According to PBE, Al3BP4 (Cm) has a shortest interatomic distance of 2.051 Å.
According to revPBE, neutral interstitial B (B_{i}) in monoclinic Na3BN2 (No. 14) (24-atom cell, from the pure elements) (remark: doubtful: it includes the strain energy of another functional's geometry) has a formation energy E_f of 3.04 eV.
According to PBEsol, In substituting for Si (10-fold site) in CoNiSi4 (R-3m) (1 in 16) has a density of states N(E) averaged over approximately EF ± 0.4 eV of 0.247 states/eV per atom.
At the PBE level, Ga at the Si position (Ga_{Si}) in 2H-silicon carbide (1 in 18) (remark: doubtful) shows a total spin moment per cell of 0.244 Bohr magnetons and a maximum atom-resolved spin moment of 0.013 Bohr magnetons.
According to PBE+D3, a sheet of Li3AlGa2S6 (C2) (1 layer) has an electron affinity χ of 4.20 eV.
At the r2SCAN level, the (100) δ′-dititanium nitride surface (No. 141) (10.3 Å film) shows a workfunction of 3.25 eV.
At the HSE06@PBE level, the (010) surface of Ga6PAs5 (Cm) (12.1 Å film) shows a calculated lowest direct bandgap of 1.647 eV.
According to PBEsol, tetragonal NaYBi (No. 139) has a density of states N(E) averaged over approximately EF ± 0.2 eV of 0.641 states/eV per atom.
At the r2SCAN level, the (010) surface of SiO2 (Cc) (4.4 Å film) shows an electron affinity χ of 2.37 eV. Measurements on SiO2 (phase not stated) find an electron affinity of 0.9 eV.
According to LAK, a neutral Zn vacancy (site 2 of 2) in MgZn4O5 (Imm2) (30-atom cell, from the pure elements) (remark: doubtful: it includes the strain energy of another functional's geometry) has a formation energy E_f of 6.33 eV.
At the PBEsol level, Cu substituting for Ag in AgCrSe2 (R3m) (1 in 7) shows a total spin moment per cell of 21 Bohr magnetons and a maximum atom-resolved spin moment of 2.936 Bohr magnetons.
According to WC, full-Heusler NbFe2Al (Fm-3m) has a calculated largest energy gap near the Fermi level of 0.228 eV and a calculated electronic gap between occupied and empty levels of 0.228 eV.